First-principles data

formula	space group	case	measured	functional	result
HfSi2O6	C2	-	-	DFT-PBE	density 3.766 g cm⁻³; mean distance to the closest neighbouring atom 1.666 Å; a-axis lattice constant 9.901 Å; unit-cell edge length b 5.012 Å; c 5.879 Å; lattice parameter β (conventional cell) 91.81 °
trigonal GaBN₂	P3m1	-	-	DFT-PBEsol	density 5.269 g cm⁻³; mean distance to the closest neighbouring atom 1.651 Å; a-axis lattice constant 2.873 Å; c 4.784 Å; average B-site bond length (4 nearest neighbors) 1.681 Å
cubic mercuric telluride	F-43m	uniaxially strained by -0.8% along [110]	unstrained HgTe (sphalerite, F-43m): density 8.0855 g/cm³ (298 K, X-ray density)	DFT-PBE	density 7.412 g cm⁻³; mean distance to the closest neighbouring atom 2.878 Å; shortest Te–neighbor distance in the first coordination shell 2.878 Å; longest Te bond length in the first coordination shell 2.881 Å; mean lateral strain ε_lat 0.267 %
monoclinic Ti₃NbNi₂Al₆ intermetallic	P2/m	-	-	DFT-PBEsol	density 4.891 g cm⁻³; mean distance to the closest neighbouring atom 2.557 Å; a-axis lattice constant 7.195 Å; unit-cell edge length b 2.905 Å; c 8.935 Å; lattice parameter β (conventional cell) 110.3 °